First-principles data

amorphous 1:3:2 indium-gallium-zinc oxide, Zn atom (bonded to 4 O at 1.90 to 2.00 Å), sample 1, generated by quenching, no defect introduced; r²SCAN (remark: such values missed their lab check; a learned potential made the glass); quadrupole coupling C_Q of ⁶⁷Zn: -17.9 MHz; field-gradient asymmetry η: 0.23
gas-phase complex formed between TaF5 and (CH3)3CNH2 before protolysis releases HF and leaves Ta((CH3)3CNH)F4, in the singlet electronic state; r²SCAN-D4//ωB97X-D3(BJ) (remark: not checked against measurements); enthalpy at 298 K relative to the separated reactants: -140.6 kJ/mol
the Σ33 (554)[1-10] symmetric tilt grain boundary in bcc Mo; r²SCAN (remark: not checked against measurements); work of separation: 4.37 J/m²
AlCl3 adsorbed on bare Ni(100), coverage 1.04 per nm², intact; r²SCAN+rVV10 (remark: at best metastable, as a reacted form is lower in r2SCAN+rVV10); net Bader charge on the adsorbate: 0.05 e; work function change on adsorption: 0.31 eV; magnitude of the adsorbate's Hirshfeld spin moment: 0.02 μB
orthorhombic Ba3Al2Sn2 (Immm), r2SCAN-optimized geometry with lattice parameters a < b < c; LAK + Boltzmann transport with a constant mean free path (remark: the same calculation in r2SCAN missed its lab check; the mean Hall coefficient's sign depends on the scattering that is assumed; so anisotropic that a polycrystal's value can lie far from the mean); ordinary weak-field Hall coefficient at 295 K (negative if electron-like) (field along a): 13.4 ×10⁻¹⁰ m³/C; ordinary weak-field Hall coefficient at 295 K (negative if electron-like) (field along b): -36.4 ×10⁻¹⁰ m³/C; ordinary weak-field Hall coefficient at 295 K (negative if electron-like) (field along c): -3.67 ×10⁻¹⁰ m³/C; ordinary weak-field Hall coefficient at 295 K (negative if electron-like) (averaged over directions): -8.89 ×10⁻¹⁰ m³/C
zinc blende BN, Cl substitutional on N (Cl_N); DD-RSH-CAM; highest stable charge: 2 e; lowest stable charge: -2 e
interstitial H in amorphous In-Ga-Zn oxide (In:Ga:Zn = 5:1:6), charge -1, with H bonded to Zn at 1.62 Å, In at 2.04 Å, and 2.71 Å from the nearest O; r²SCAN (remark: a learned potential made the glass; this method's wavenumbers just missed their lab check); highest harmonic wavenumber of H: 1608 cm-1; Bader charge of H: -0.46 e
bare RuAl (110) substrate, surface Ru atom (bonded to H, 6 Al and 4 Ru; 0.1 Å above the adsorbate-free surface's top heavy atom; one of 2 alike) beside reacted SiH3(NiPr2) (split into C6H15NSi (on Al and Ru) and 2 × H (on Ru)), adsorbed at a surface density of 1.00 × 10¹⁴ per cm²; r²SCAN on r²SCAN+rVV10 geometries (remark: other products may be lower); Bader charge of Ru (ground state): -1.74 e; Bader charge of Ru (with the core hole, counting its charge): -1.56 e
one oxygen atom incorporated on the titanium sublattice of TiSi at 3.1 Å below the Si/Ti-terminated (210) face, axes b < c < a, O relaxes off the site; r²SCAN+rVV10 on rescaled rev-vdW-DF2 geometries (remark: the same calculation in rev-vdW-DF2 missed its lab check on pure metals); substitution energy (O taken from gaseous H2O minus H2, Ti returned to solid Ti): 2.61 eV; segregation energy (from the like site 5.1 Å deep, negative if this site is favored): -0.93 eV
hydroxylated monoclinic ZrO2(-111) with 4.5 bridging OH nm⁻², reaction O-H* + HfCp(NMe2)3 → O-Hf(C5H5)(NMe2)2* + HNMe2 (HfCp(NMe2)3 = (cyclopentadienyl)tris(dimethylamido)hafnium), 1.33 nm² supercell, gas pressure 10 Pa; transition-state theory on rev-vdW-DF2//r²SCAN+rVV10 (remark: this method missed its lab check on sticking probabilities; a lower, reacted state exists; includes a rearrangement of the surface); log10 of the net rate per site in s⁻¹, ignoring competing reactions (150 °C): 3.4; log10 of the net rate per site in s⁻¹, ignoring competing reactions (250 °C): 1.7; log10 of the net rate per site in s⁻¹, ignoring competing reactions (350 °C): 0.5; log10 of the net rate per site in s⁻¹, ignoring competing reactions (450 °C): -0.3
RhO2* → RhO* + O* on Rh(211); optB88-vdW//rev-vdW-DF2 (remark: this method puts whole depositions too far uphill); reaction energy (each species adsorbed separately): -0.25 eV
Si, Al-Au pair (Al_Si–Au_Si), total spin moment of 2 μB in the 0 charge state and 1 μB in the -1 charge state; HSE06 + one-dimensional multiphonon theory (remark: the spin is unsure; from an extrapolated curve; other routes probably dominate; such values missed their lab check badly, and real capture can be far faster); direct multiphonon capture cross-section at 150 K (hole capture at charge -1): 9.4e-21 cm²; direct multiphonon capture cross-section at 450 K (hole capture at charge -1): 7.5e-17 cm²; direct multiphonon capture coefficient at 300 K (hole capture at charge -1): 5.9e-11 cm³/s; activation energy of the capture cross-section near 300 K (hole capture at charge -1): 0.21 eV